Calculated properties

crystal & system & theory & remark & result \\
\hline
Ti atom inserted into amorphous Ti$_{35}$Al$_{15}$N$_{50}$ & inserted into the largest voids, then relaxed, average over sites & RPBE on r2SCAN geometries & the same calculation in r2SCAN missed its lab check; a learned potential made the glass; the glass settled further at some sites; some hops end in hardly any well; some hops don't start from their lowest state; single hops understate the barrier to diffusion & migration barrier of the lowest-energy single hop, relative to its starting site 1.86 eV; E$_{sol}$ at the TS of the minimum-barrier hop (vs. bulk Ti) 0.96 eV \\
an extra Al atom in amorphous Ti47N33O20 & relaxed from the largest voids, mean over sites & RPBE on r2SCAN geometries & the same calculation in r2SCAN missed its lab check; a learned potential made the glass; single hops understate the barrier to diffusion & migration barrier of the lowest-energy single hop, relative to its starting site 1.06 eV; E$_{sol}$ at the TS of the minimum-barrier hop (vs. bulk Al) 1.46 eV \\
Rh atom inserted into amorphous Ta$_{2}$N & inserted into the largest voids, then relaxed, average over sites & r2SCAN meta-GGA & this method missed its lab check; a learned potential made the glass; other atoms move most in some hops; single hops understate the barrier to diffusion & migration barrier of the lowest-energy single hop, relative to its starting site 1.67 eV; E$_{sol}$ at the TS of the minimum-barrier hop (vs. bulk Rh) 0.91 eV \\
Ag atom inserted into amorphous W$_{36}$Si$_{14}$N$_{50}$ & inserted into the largest voids, then relaxed, average over sites & RPBE on r2SCAN geometries & the same calculation in r2SCAN missed its lab check; a learned potential made the glass; single hops understate the barrier to diffusion & migration barrier of the lowest-energy single hop, relative to its starting site 1.03 eV; E$_{sol}$ at the TS of the minimum-barrier hop (vs. bulk Ag) 2.37 eV \\
an extra Mo atom in amorphous Ni50Zr50 & relaxed from the largest voids, mean over sites & PBEsol on r2SCAN geometries & the same calculation in r2SCAN missed its lab check; a learned potential made the glass; single hops understate the barrier to diffusion & migration barrier of the lowest-energy single hop, relative to its starting site 0.93 eV \\
Si atom inserted into amorphous Ta$_{4}$N & inserted into the largest voids, then relaxed, average over sites & RPBE on r2SCAN geometries & the same calculation in r2SCAN missed its lab check; a learned potential made the glass; single hops understate the barrier to diffusion & migration barrier of the lowest-energy single hop, relative to its starting site 2.00 eV; E$_{sol}$ at the TS of the minimum-barrier hop (vs. bulk Si) 0.75 eV \\
an extra Ir atom in amorphous Ru37Ta37N26 & relaxed from the largest voids, mean over sites & r2SCAN meta-GGA & this method missed its lab check; a learned potential made the glass; single hops understate the barrier to diffusion & migration barrier of the lowest-energy single hop, relative to its starting site 1.61 eV; E$_{sol}$ at the TS of the minimum-barrier hop (vs. bulk Ir) 2.65 eV \\
Ru atom inserted into amorphous Ti$_{42}$Si$_{8}$N$_{50}$ & inserted into the largest voids, then relaxed, average over sites & RPBE on r2SCAN geometries & the same calculation in r2SCAN missed its lab check; a learned potential made the glass; some hops end in hardly any well; single hops understate the barrier to diffusion & migration barrier of the lowest-energy single hop, relative to its starting site 0.90 eV; E$_{sol}$ at the TS of the minimum-barrier hop (vs. bulk Ru) 1.82 eV \\
an extra Zr atom in amorphous Ta4N5 & relaxed from the largest voids, mean over sites & RPBE on r2SCAN geometries & the same calculation in r2SCAN missed its lab check; a learned potential made the glass; other atoms move most in some hops; the glass settled further at some sites; some hops end in hardly any well; single hops understate the barrier to diffusion & migration barrier of the lowest-energy single hop, relative to its starting site 1.80 eV; E$_{sol}$ at the TS of the minimum-barrier hop (vs. bulk Zr) 0.82 eV \\
an extra Ir atom in amorphous TiB2 & relaxed from the largest voids, mean over sites & RPBE on r2SCAN geometries & the same calculation in r2SCAN missed its lab check; a learned potential made the glass; the glass settled further at some sites; some hops end in hardly any well; single hops understate the barrier to diffusion & migration barrier of the lowest-energy single hop, relative to its starting site 1.94 eV; E$_{sol}$ at the TS of the minimum-barrier hop (vs. bulk Ir) 0.92 eV \\
Ta atom inserted into amorphous TiSi & inserted into the largest voids, then relaxed, average over sites & RPBE on r2SCAN geometries & the same calculation in r2SCAN missed its lab check; a learned potential made the glass; single hops understate the barrier to diffusion & migration barrier of the lowest-energy single hop, relative to its starting site 1.26 eV; E$_{sol}$ at the TS of the minimum-barrier hop (vs. bulk Ta) 1.13 eV \\
Cu atom inserted into amorphous Ta$_{4}$N & inserted into the largest voids, then relaxed, average over sites & RPBE on r2SCAN geometries & the same calculation in r2SCAN missed its lab check; a learned potential made the glass; single hops understate the barrier to diffusion & migration barrier of the lowest-energy single hop, relative to its starting site 1.96 eV; E$_{sol}$ at the TS of the minimum-barrier hop (vs. bulk Cu) 1.79 eV \\
Mo atom inserted into amorphous Ta$_{50}$C$_{25}$N$_{25}$ & inserted into the largest voids, then relaxed, average over sites & PBEsol on r2SCAN geometries & the same calculation in r2SCAN missed its lab check; a learned potential made the glass; the glass settled further at some sites; single hops understate the barrier to diffusion & migration barrier of the lowest-energy single hop, relative to its starting site 2.31 eV; E$_{sol}$ at the TS of the minimum-barrier hop (vs. bulk Mo) 2.18 eV \\
an extra Hf atom in amorphous Ta36Si14N50 & relaxed from the largest voids, mean over sites & PBEsol on r2SCAN geometries & the same calculation in r2SCAN missed its lab check; a learned potential made the glass; the glass settled further at some sites; single hops understate the barrier to diffusion & migration barrier of the lowest-energy single hop, relative to its starting site 2.73 eV; E$_{sol}$ at the TS of the minimum-barrier hop (vs. bulk Hf) 0.45 eV \\
Al atom inserted into amorphous Ru$_{50}$Ta$_{50}$ & inserted into the largest voids, then relaxed, average over sites & r2SCAN meta-GGA & this method missed its lab check; a learned potential made the glass; single hops understate the barrier to diffusion & migration barrier of the lowest-energy single hop, relative to its starting site 1.37 eV \\
Ru atom inserted into amorphous Ru$_{46}$W$_{28}$N$_{26}$ & inserted into the largest voids, then relaxed, average over sites & r2SCAN meta-GGA & this method missed its lab check; a learned potential made the glass; some hops end in hardly any well; the glass settled further at some sites; single hops understate the barrier to diffusion & migration barrier of the lowest-energy single hop, relative to its starting site 1.11 eV; E$_{sol}$ at the TS of the minimum-barrier hop (vs. bulk Ru) 1.96 eV \\
Pd atom inserted into amorphous Ti$_{42}$C$_{17}$N$_{41}$ & inserted into the largest voids, then relaxed, average over sites & r2SCAN meta-GGA & this method missed its lab check; a learned potential made the glass; other atoms move most in some hops; some hops end in hardly any well; single hops understate the barrier to diffusion & migration barrier of the lowest-energy single hop, relative to its starting site 0.94 eV; E$_{sol}$ at the TS of the minimum-barrier hop (vs. bulk Pd) 1.35 eV \\
Ag atom inserted into amorphous Ta$_{4}$N$_{5}$ & inserted into the largest voids, then relaxed, average over sites & PBEsol on r2SCAN geometries & the same calculation in r2SCAN missed its lab check; a learned potential made the glass; the glass settled further at some sites; some hops end in hardly any well; single hops understate the barrier to diffusion & migration barrier of the lowest-energy single hop, relative to its starting site 2.18 eV; E$_{sol}$ at the TS of the minimum-barrier hop (vs. bulk Ag) 3.21 eV \\
Ir atom inserted into amorphous TaN & inserted into the largest voids, then relaxed, average over sites & r2SCAN meta-GGA & this method missed its lab check; a learned potential made the glass; other atoms move most in some hops; the glass settled further at some sites; single hops understate the barrier to diffusion & migration barrier of the lowest-energy single hop, relative to its starting site 1.82 eV; E$_{sol}$ at the TS of the minimum-barrier hop (vs. bulk Ir) 2.45 eV \\
Ru atom inserted into amorphous Ta$_{4}$N & inserted into the largest voids, then relaxed, average over sites & r2SCAN meta-GGA & this method missed its lab check; a learned potential made the glass; single hops understate the barrier to diffusion & migration barrier of the lowest-energy single hop, relative to its starting site 1.94 eV; E$_{sol}$ at the TS of the minimum-barrier hop (vs. bulk Ru) 1.23 eV \\
Rh atom inserted into amorphous Ti$_{35}$Al$_{15}$N$_{50}$ & inserted into the largest voids, then relaxed, average over sites & RPBE on r2SCAN geometries & the same calculation in r2SCAN missed its lab check; a learned potential made the glass; single hops understate the barrier to diffusion & migration barrier of the lowest-energy single hop, relative to its starting site 1.01 eV; E$_{sol}$ at the TS of the minimum-barrier hop (vs. bulk Rh) 1.88 eV \\
Ir atom inserted into amorphous Ru$_{50}$Ta$_{50}$ & inserted into the largest voids, then relaxed, average over sites & r2SCAN meta-GGA & this method missed its lab check; a learned potential made the glass; single hops understate the barrier to diffusion & migration barrier of the lowest-energy single hop, relative to its starting site 1.03 eV \\
an extra Al atom in amorphous W4N & relaxed from the largest voids, mean over sites & RPBE on r2SCAN geometries & the same calculation in r2SCAN missed its lab check; a learned potential made the glass; other atoms move most in some hops; single hops understate the barrier to diffusion & migration barrier of the lowest-energy single hop, relative to its starting site 1.18 eV; E$_{sol}$ at the TS of the minimum-barrier hop (vs. bulk Al) 1.83 eV \\
Zr atom inserted into amorphous W$_{2}$N & inserted into the largest voids, then relaxed, average over sites & r2SCAN meta-GGA & this method missed its lab check; a learned potential made the glass; single hops understate the barrier to diffusion & migration barrier of the lowest-energy single hop, relative to its starting site 2.48 eV; E$_{sol}$ at the TS of the minimum-barrier hop (vs. bulk Zr) 0.75 eV \\